[r²SCAN with spin–orbit coupling] Li2TeO4 (P4122), electron transport: thermoelectric power at 300 K and a carrier density of 1e+18 cm⁻³ = -433 μV K⁻¹, thermoelectric power at 300 K and a carrier density of 1e+19 cm⁻³ = -240 μV K⁻¹, thermoelectric power at 300 K and a carrier density of 1e+20 cm⁻³ = -85 μV K⁻¹, thermoelectric power at 300 K and a carrier density of 1e+21 cm⁻³ = -21 μV K⁻¹
[r²SCAN with spin–orbit coupling] Hf2ON2 (I4/mmm), electron transport: thermoelectric power at 300 K and a carrier density of 1e+18 cm⁻³ = -495 μV K⁻¹, thermoelectric power at 300 K and a carrier density of 1e+19 cm⁻³ = -299 μV K⁻¹, thermoelectric power at 300 K and a carrier density of 1e+20 cm⁻³ = -113 μV K⁻¹, thermoelectric power at 300 K and a carrier density of 1e+21 cm⁻³ = -14 μV K⁻¹
[r²SCAN with spin–orbit coupling] Pd3S (Cmcm), hole transport (remark: The undoped crystal's own electrons and holes change the coefficient by 10 μV/K or more up to 10²¹ per cm³ at 300 K, up to 10²¹ at 600 K and up to 10²¹ at 900 K, and the second set's often at heavier doping and lower temperature too. Those values, of which some even have their sign reversed, hang on the overlap, and on giving electrons and holes the same relaxation time. r2SCAN can close a real gap. HSE06 gives these bands no gap): thermoelectric power at 300 K and a carrier density of 1e+18 cm⁻³ = 1 μV K⁻¹, thermoelectric power at 300 K and a carrier density of 1e+19 cm⁻³ = 1 μV K⁻¹, thermoelectric power at 300 K and a carrier density of 1e+20 cm⁻³ = 2 μV K⁻¹, thermoelectric power at 300 K and a carrier density of 1e+21 cm⁻³ = 11 μV K⁻¹
[r²SCAN with spin–orbit coupling] melilite-type Ba2MgGe2O7, electron transport: thermoelectric power at 300 K and a carrier density of 1e+18 cm⁻³ = -382 μV K⁻¹, thermoelectric power at 300 K and a carrier density of 1e+19 cm⁻³ = -193 μV K⁻¹, thermoelectric power at 300 K and a carrier density of 1e+20 cm⁻³ = -58 μV K⁻¹